First-principles data

Within r2SCAN with HSE06 band edges, an iron-for-zirconium substitution (Fe(Zr)) in tetragonal O2Zr (P4_2/nmc) (under the most favorable growth conditions for the defect) (remark: further charges may be stable) is found to have a formation energy in the -2 charge state with the Fermi level at the valence band maximum of 7.38 eV, a formation energy in the -3 charge state with the Fermi level at the valence band maximum of 13.37 eV and a formation energy in the -4 charge state with the Fermi level at the valence band maximum of 18.79 eV.
Within r2SCAN+rVV10, a single aluminum impurity atom in orthorhombic BiPdSr (Pnma) (remark: it replaces Bi) is found to have a solution energy at the solubility limit of 1.68 eV and a volume difference relative to the pure host of -8.2 Å³ per solute atom.